First-principles data

DFT (r2SCAN) gives the (301) surface of Ag2CdGeO4 (I-4) (ending in half a plane of O over Ag, O and Cd and, on the other side, ending in O over half a plane of O and Ag) a mean surface energy of 0.71 J/m² and a mean tensile surface stress averaged over directions of 0.3 N/m. DFT (r2SCAN) gives Sr2HfGeO6 (001) (P4/mmm) (terminated by SrO over GeO2 and, on the other side, terminated by HfO2 over SrO) a mean surface energy of 1.17 J/m², a filled surface states above valence top of 0.61 eV and a mean tensile surface stress averaged over directions of 1.7 N/m.